Within r²SCAN, trigonal Fe4NiIr7 (P-3m1) is found to have a Fe-projected spin moment magnitude from a calculation with spin-orbit coupling of 3.06 μB, a Ni-projected spin moment magnitude from a calculation with spin-orbit coupling of 0.80 μB and a total m_s (with SOC) of 1.08 μB per formula unit.

Within r2SCAN+rVV10, tetragonal La2SiTe (P4/mmm) is found to have a cell volume per atom of 32.0 Å³/atom.

Within r²SCAN, orthorhombic RbCuScS3 (Cmcm) is found to have a Bader partial charge averaged over Rb sites of 0.83 e, a Bader partial charge averaged over Cu sites of 0.58 e, a Bader partial charge averaged over Sc sites of 1.86 e and a Bader partial charge averaged over S sites of -1.09 e.

Within r²SCAN, orthorhombic Ca2Ni2GaC (Immm) is found to have a Bader partial charge averaged over Ca sites of 1.40 e, a Bader partial charge averaged over Ni sites of -0.55 e, a Bader partial charge averaged over Ga sites of -0.32 e and a Bader partial charge averaged over C sites of -1.38 e.